DFT results

Sc2InGaN4 (P2/m); PBEsol (remark: without LO-TO splitting); top zone-centre optical mode: 649 cm⁻¹
rhombohedral germanium(II) telluride, shear strain of +2.25% between the [0001] and [1-100] directions; optB88-vdW (remark: doubtful: the differences between the cells may be largely numerical noise or rounding; without LO-TO splitting); top zone-centre optical mode: 148 cm⁻¹ [lab value: unstrained GeTe (rhombohedral, R3m): highest zone-centre phonon 140 cm⁻¹ (A1 mode, Raman)]
C2Cl4S2 (P21/c), external pressure of 3 GPa; r²SCAN+D3(BJ) (remark: without LO-TO splitting); top zone-centre optical mode: 847 cm⁻¹
ordered Ga0.5Al0.5N (P4/mmm), external pressure of 3 GPa; r²SCAN (remark: without LO-TO splitting); top zone-centre optical mode: 686 cm⁻¹
GaAl2As2Sb (Cm); PET-OMat-S (machine-learned potential) (remark: without LO-TO splitting); top zone-centre optical mode: 342 cm⁻¹
RuCuAl (Fmmm); PBEsol (remark: without LO-TO splitting); top zone-centre optical mode: 387 cm⁻¹
CaZrHf2O7 (C2), (001) plane strained biaxially by +2%, remaining dimensions unchanged; PET-MAD-S 1.6 (machine-learned potential) (remark: without LO-TO splitting); top zone-centre optical mode: 811 cm⁻¹
ordered Al1.5In0.5S3 (Cm); r²SCAN (remark: without LO-TO splitting); top zone-centre optical mode: 520 cm⁻¹
HfPdCuSi2 (I-4m2); vdW-DF-cx (remark: without LO-TO splitting); top zone-centre optical mode: 558 cm⁻¹
KCuCl2 (I-42d), ε_biax = +1.5% in the (001) plane; r²SCAN+D4 (remark: without LO-TO splitting); top zone-centre optical mode: 261 cm⁻¹
TiRuAl (P-62m); PBEsol (remark: without LO-TO splitting); top zone-centre optical mode: 383 cm⁻¹
pyrophyllite dehydroxylate (Al2Si4O11), ε_biax = +2.25% in the (001) plane; r²SCAN+D3(BJ) (remark: without LO-TO splitting); top zone-centre optical mode: 1092 cm⁻¹
SrAuIn2Ge (I4mm), +1% strain applied along the [110] axis; PBEsol (remark: without LO-TO splitting); top zone-centre optical mode: 205 cm⁻¹
LuPd2Sn (Fm-3m), shear strain of +2.25% between the [001] and [110] directions; r²SCAN (remark: without LO-TO splitting); top zone-centre optical mode: 145 cm⁻¹
Bi2GeO5 (Cmc21); r²SCAN (remark: without LO-TO splitting); top zone-centre optical mode: 855 cm⁻¹
CeNI (P4/nmm); r²SCAN+D3(BJ) (remark: without LO-TO splitting); top zone-centre optical mode: 546 cm⁻¹
ordered Ga0.625In0.375N (P3m1); GFN1-xTB (tight binding) (remark: without LO-TO splitting); top zone-centre optical mode: 505 cm⁻¹
CsCdTlCl6 (P312), ε_biax = +1.5% in the (0001) plane; PBEsol (remark: without LO-TO splitting); top zone-centre optical mode: 240 cm⁻¹
Ba3NiO4 (R-3c), uniaxially strained by +2.4% along [11-20], zero transverse strain; rigid-ion Morse (force field) (remark: without LO-TO splitting); top zone-centre optical mode: 623 cm⁻¹
NbRhPtZn (I-4m2); PBEsol (remark: without LO-TO splitting); top zone-centre optical mode: 226 cm⁻¹
YNbO4 (P2/c), at 5 GPa; r²SCAN (remark: without LO-TO splitting); top zone-centre optical mode: 818 cm⁻¹ [lab value: YNbO4 (M fergusonite (monoclinic), C2/c) at ambient pressure: highest zone-centre phonon 815 cm⁻¹ (powder, Raman-active modes only, Raman spectroscopy)]
La3YBi4 (Cmmm); HSE06 (remark: without LO-TO splitting); top zone-centre optical mode: 149 cm⁻¹
CuBi2CrO6 (C2/m); r²SCAN (remark: without LO-TO splitting); top zone-centre optical mode: 619 cm⁻¹
ZrRhNiCu (Pmmm); SG4 (remark: without LO-TO splitting); top zone-centre optical mode: 245 cm⁻¹
Heusler HfPd2Sn (Fm-3m); SevenNet-l3i5 (machine-learned potential) (remark: without LO-TO splitting); top zone-centre optical mode: 148 cm⁻¹
ordered In0.2Ga0.8N (R3m); PET-MAD-S 1.6+D3(BJ) (machine-learned potential) (remark: without LO-TO splitting); top zone-centre optical mode: 736 cm⁻¹
HfCoNiSi3 (R3m), (0001) plane strained biaxially by +1%, remaining dimensions unchanged; PET-OMAD-S (machine-learned potential) (remark: without LO-TO splitting); top zone-centre optical mode: 338 cm⁻¹
Zn4O3S (I-42m), at 12 GPa; r²SCAN+D3(BJ) (remark: without LO-TO splitting); top zone-centre optical mode: 577 cm⁻¹
Y2SnS4 (C2/m); PBEsol (remark: without LO-TO splitting); top zone-centre optical mode: 290 cm⁻¹
HfTi5W2Zn4 (I4/mmm); PET-OMat-S (machine-learned potential) (remark: without LO-TO splitting); top zone-centre optical mode: 274 cm⁻¹
Sc4In3GaO12 (P-1); PBEsol (remark: without LO-TO splitting); top zone-centre optical mode: 655 cm⁻¹
Al4P3As (P-4m2), +2% biaxial strain in the (001) plane; PBEsol (remark: without LO-TO splitting); top zone-centre optical mode: 442 cm⁻¹